compound & system & method & remark & mean O K-edge NEXAFS onset of the 3 sites having 2 In, 1 Ga and 1 Zn as bonded neighbours (threshold of 0.25 Mb, spectra broadened by 1 eV and calibrated to the experimental peak of ZnO) [eV] & O K-edge XANES onset at 0.25 Mb (mean of the 3 sites with 3 In and 1 Ga nearest neighbours, broadened by 1 eV, energy scale aligned to the measured ZnO peak) [eV] & mean O K-edge NEXAFS onset of the 3 sites having 1 In, 1 Ga and 1 Zn as bonded neighbours (threshold of 0.25 Mb, spectra broadened by 1 eV and calibrated to the experimental peak of ZnO) [eV] & centre of gravity of the oxygen K-edge absorption spectrum over 528–548 eV, with 1 eV broadening and calibration to the measured peak of ZnO, averaged across 32 sites [eV] & O K-edge XANES centroid energy (min. of 32 sites, range 528–548 eV, broadening 1 eV, calibrated to the expt. ZnO peak) [eV] & max E$_{centroid}$ across 32 sites for O K-edge XAS (528–548 eV, 1 eV broadening, calibrated on the measured ZnO peak) [eV] \\
\hline
amorphous InGaZnO4 (cooled at 3 K/ps) & random O atom, defect-free & r2SCAN with a full core hole & such values missed their lab check; a learned potential made the glass & 532.01 & 532.11 & 531.90 & 538.51 & 537.67 & 539.15 \\